| crystal | symmetry | method | result |
|---|---|---|---|
| Cs3MgF5 | I4/mcm | r2SCAN | formation energy per atom -3.19 eV atom⁻¹ |
| RbP5 | Pmc21, orthorhombic | r2SCAN+rVV10 | energy above the convex hull 0.0 meV atom⁻¹; energy of cohesion 3.40 eV atom⁻¹; crystallographic density Dx 2.64 g cm⁻³ |
| Cs3La2AcSe6 | C2/m | r2SCAN+rVV10 | conduction-band density-of-states effective mass 1.3 m_e; 300 K effective density of conduction-band states NC 3.8e+19 cm⁻³; energy of the next conduction band above the lowest one 0.29 eV; effective hole mass 1.3 m_e; hole DOS effective mass 2.7 m_e; VB effective density of states at 300 K 1.1e+20 cm⁻³ |
| Ba3SiF | C2/m, monoclinic | r2SCAN+rVV10 | density of electronic states at εF 0.32 per eV per atom |
| V2Mo2Cr | Cmcm | r2SCAN | Drude plasma energy ħΩ_p 5.53 eV; root-mean-square Fermi velocity 5.56 ×10⁵ m/s; electrical resistivity times electron MFP 9.51 ×10⁻¹⁶ Ω m²; lowest plasma frequency ωp 4.18 eV; max. plasma freq. 6.37 eV; product of resistivity and electron mean free path along the most favourable axis 7.46 ×10⁻¹⁶ Ω m² |
| Pb2HIO6 | P1, triclinic | r2SCAN | Pb 6s electron count per atom (filled states) 1.9; normalized first moment of the occupied Pb 6s projected density of states about the VBM -5.12 eV; Pb 6p electron count per atom (filled states) 0.9; normalized first moment of the occupied Pb 6p projected density of states about the VBM -2.78 eV; H 1s electron count per atom (filled states) 0.3; normalized first moment of the occupied H 1s projected density of states about the VBM -6.40 eV |
| C16H12N2NiO5 | P-1, triclinic | r2SCAN+rVV10 | minimum hydrogen–oxygen bond distance d_min 0.98 Å; minimum hydrogen–carbon bond distance d_min 1.08 Å; minimum carbon–oxygen bond distance d_min 1.26 Å; minimum nitrogen–carbon bond distance d_min 1.32 Å; first-neighbor distance r(C–C) 1.33 Å; minimum nickel–oxygen bond distance d_min 2.01 Å |
| Sc3AgZn2 | P4/mmm, tetragonal | r2SCAN | CIE L* 74; a* 3; yellowness (b*) 2; C* (CIELAB color) 4 |